Crystal & Symmetry & Case & Method & Result \\
\hline
TiMoC & P3m1 & (11-20) surface, 6.0 Å film & DFT-LDA & density of states within about 0.2 eV of the Fermi energy 0.917 states/eV per atom \\
NbSiAs & - & (100) surface slab, about 10 Å thick, with N for the outermost As & DFT (PBE) & density of states within about 0.2 eV of the Fermi energy 0.388 states/eV per atom \\
Fe$_3$Pt & - & (111) surface slab, about 11 Å thick & DFT (PBEsol) & density of states within about 0.2 eV of the Fermi energy 1.240 states/eV per atom; near-E$_F$ spin polarization -51.56 %; maximum site-projected spin moment 2.801 μB \\
ScCuSi & P-62m & (10-10) surface, 5.5 Å film & DFT (PBEsol) & density of states within about 0.2 eV of the Fermi energy 0.496 states/eV per atom \\
Mo$_3$Al(0 1 0) slab & No. 71 & 4.4 Å film & DFT-LDA & density of states within about 0.2 eV of the Fermi energy 1.168 states/eV per atom \\
C49 HfSi2 & Cmcm & (001) surface, 5.5 Å film & r2SCAN meta-GGA & density of states within about 0.2 eV of the Fermi energy 0.414 states/eV per atom \\
RuRhCo$_2$ & No. 123 & - & DFT (PBE) & density of states within about 0.2 eV of the Fermi energy 1.308 states/eV per atom; mean magnitude of the group velocity on the Fermi surface 3.309 10⁵ m/s; near-E$_F$ spin polarization -21.29 %; maximum site-projected spin moment 1.135 μB; G$_H$ 133.2 GPa; VRH-averaged elastic modulus E 336.3 GPa \\
C54-titanium disilicide(0 1 0) slab & - & 8.1 Å film & DFT (PBE) & density of states within about 0.2 eV of the Fermi energy 0.522 states/eV per atom \\